Computed values

## β-Si3N4(0001) with 6.0 Si-H and 6.0 NH per nm², etch step (*N)2(*NH)SiH + HCl(g) → (*N)2(*NH)SiCl + H2(g) (HCl replacing H), simulation cell of 1.50 nm²
HSE06-D3(BJ)//r2SCAN+rVV10 results
vacuum-referenced energy of the slab's lowest unoccupied state after reaction and desorption of any volatile product: -0.99 eV

## glassy SiO_x at x = 1.75 (Si40O70 structural model), reaction Si-Si + HBr → Si-Br + H-Si of one molecule with one Si-Si bond, one typical site, d(Si–Si) = 2.38 Å, attacked Si bound to 3 O + 1 Si, leaving Si to 3 O + 1 Si, ∠(attacked–leaving–neighbor) = 107°, 108°, 118°
r2SCAN+rVV10 results
remark: this method missed its lab check on reaction energies; the glass is a bond-switching model
Gibbs free energy of reaction at 25 °C with each gas at 1 bar: 1.00 eV
Gibbs free energy of reaction at 400 °C with each gas at 1 bar: 1.62 eV
Gibbs free energy of reaction at 900 °C with each gas at 1 bar: 2.42 eV

## gaseous Rh(O2CH)3, name: tris(formato)rhodium
binary-encounter-Bethe (BEB) theory on G0W0 levels//ωB97X-D3(BJ) results
remark: not checked against measurements
total electron-impact ionization cross section at 100 eV: 20.8 Å²
total electron-impact ionization cross section at 200 eV: 17.9 Å²
total electron-impact ionization cross section at 500 eV: 11.2 Å²
total electron-impact ionization cross section at 1000 eV: 6.98 Å²

## amorphous Ga-Zn-O with Ga:Zn = 1:2, Zn atom (neighbours O at 1.92, 1.95 and 2.06 Å; H at 1.59 Å; nearest metal Zn at 2.82 Å; 1.59 Å from the defect) at interstitial H (charge -1; as H on metal; nearest metals Zn at 1.6 Å, Zn at 1.7 Å, Ga at 2.5 Å, Zn at 2.9 Å and Zn at 2.9 Å)
LAK ΔSCF on r2SCAN geometries results
remark: not checked against measurements; a learned potential made the glass; usually not the lowest form at this charge; includes a lasting rearrangement of the glass; without the cell's charged background, about 0.2 eV higher per unit of positive charge
ΔBE(Zn 2p) relative to the Zn mean in the defect-free film: -0.21 eV

## 4H-SiC [P6_3mc], complex of sulfur at the carbon position and arsenic at the silicon position, 4H polytype, charge +1, C3v symmetry, atom: the defect's S, with 3 Si and 1 As as neighbours
RPBE at r2SCAN's lattice results
Einstein frequency along the stiffest axis (all other atoms fixed): 415 cm-1

## a bilayer of GaSe-type Ga2SSe (S-Ga-Ga-Se from the bottom) on GaSe in AbbA CaaC stacking, sites lettered from the bottom, anions in capitals, strained to a common lattice
HSE06 on r2SCAN+rVV10 geometries results
remark: not checked against measurements
valence band edge vs. the vacuum level above the top surface (at 0.14 of the way along Γ→K): -5.942 eV
projected weight of the highest-energy valence band state on layer 1 from the bottom: 63 %
projected weight of the highest-energy valence band state on layer 2 from the bottom: 37 %
conduction band minimum at Γ relative to the top vacuum level: -3.458 eV
proportion of the conduction-band-edge state localised in layer 1 from the bottom: 10 %
proportion of the conduction-band-edge state localised in layer 2 from the bottom: 90 %

## amorphous In-Ga-O with In:Ga = 1:2, O atom (bonded to 1 In and 2 Ga; 3.05 Å from the defect) at an O vacancy holding one H (charge +1; as H on metal; the missing O was bonded to 3 Ga; nearest metals Ga at 1.9 Å, Ga at 1.9 Å, Ga at 2.6 Å, In at 3.2 Å and Ga at 3.3 Å)
r²SCAN results
remark: not checked against measurements; a learned potential made the glass; without the cell's charged background, about 0.2 eV higher per unit of positive charge; with the core hole its sign may differ
ΔE_B(O 1s, initial state) with respect to the pristine-film O average: -0.08 eV
ΔE_B(O 1s, initial state) with respect to the same site in the defect-free cell: -0.13 eV

## Pbcn-phase HfO2 with Al and V substituting 3.12% and 3.12% of the cations, respectively, σ = 0, single SQS configuration, Hf30AlVO64
r²SCAN results
remark: not checked against measurements
energy relative to the polar orthorhombic Pca2_1 phase: -8.2 meV per formula unit

## diamond (C), aluminum-vacancy complex, N↑ − N↓ equivalent to 1 μB at q = -2 and 0 μB at q = -3
DD-r2SCAN results
remark: an unsure charge correction
(2-/3-) charge transition level above the VBM: 3.77 eV
(2-/3-) charge transition level below the CBM: 1.82 eV

## W on Hf's site near the interface of monoclinic HfO2(001) on amorphous SiO2, 1.1 Å into the monoclinic HfO2 from interface 2, at a site bonded to 7 O, Fermi level at the VBM of monoclinic HfO2, against bcc W and hcp Hf
HISS results
remark: one site in one model; includes a wider rearrangement of the stack; a hybrid's energy for a metal is a doubtful reference; not checked against measurements
E_form(q = -2): 18.43 eV
E_form(q = -3): 24.83 eV

## Co(CO)3(NO)* → Co(CO)2(NO)* + CO* on C2H5-precovered (3.3 nm⁻²) Al/Co-terminated CoAl(110), in-plane cell area 0.91 nm²
RPBE//rev-vdW-DF2 results
remark: the saddle has no imaginary mode on a rigid slab; the clean surface's value is doubtful; further bonds break past the saddle
transition-state destabilisation relative to the clean surface, both energies referenced to the gas (positive = less stable): 0.34 eV

## post-reactive complex in the gas-phase reaction of GaF2I with HI to give GaFI2 and HF, spin singlet
ωB97X-D3(BJ) results
H–F separation for the bond created by the reaction: 0.94 Å
MBO(H–F) for the bond formed during the reaction: 0.90

## unsupported ultrathin film of rutile-phase SnO2 (P42/mnm) consisting of 6 cation planes parallel to (110), 2 × 1 lateral supercell, no passivation, Ga_Sn ×2 and V_O ×1 per 43 Å² cell, dopants in the outermost cation plane
LDA on r2SCAN+rVV10 geometries results
remark: not checked against measurements
solution energy (taking up β-Ga2O3 and giving off rutile SnO2): 0.385 eV per Ga
doping-induced change in the vacuum level difference (dopant-side surface minus opposite surface): 0.09 eV

## amorphous In-Zn-O with In:Zn = 1:2, H atom (neighbours Zn at 1.65 Å (which has 4 O), In at 1.85 Å (4 O); nearest O at 2.57 and 2.69 Å) at an O vacancy with one H 2.4 Å away (charge 0; as H on metal; the missing O was bonded to 2 In and 1 Zn; the metals nearest to the vacant site are In at 1.8 Å, Zn at 1.8 Å, In at 2.4 Å, In at 3.1 Å and Zn at 3.7 Å)
LAK on r2SCAN geometries results
remark: a learned potential made the glass; this form is never the stable one in HSE06
integrated s spin density within the atom's PAW sphere: 0.005 electrons

## a shorted capacitor of polar (Pca21) Hf0.5Zr0.5O2 (001) between W(110) electrodes, 8 cation planes thick, ordered alloy, at -1% biaxial strain, bcc W strained to fit the film, abrupt single-domain model, polarization counted from cubic fluorite
r2SCAN+rVV10 results
remark: not checked against measurements
internal electric field along the film normal (positive along the polarization): 2.3 MV/cm

## reaction Al(CH3)* + H* → Al* + CH4* on Al-terminated D023-ZrAl3(110)
rev-vdW-DF2 results
d_TS(Al-C), breaking bond: 2.18 Å
carbon-hydrogen distance in the activated complex (bond being formed): 1.45 Å
absolute value of the transition-state imaginary frequency, frozen slab: 1342 cm-1
Bader charge on the adsorbate in the transition state (net): -0.34 e
zero-point vibrational energy correction to the forward reaction barrier: -0.02 eV